Computed values

Q: What does HSE06@PBE give for orthorhombic Si$_3$Ge$_2$C$_3$ [Fmm2]?
A: The theoretical bandgap energy is 1.11 eV.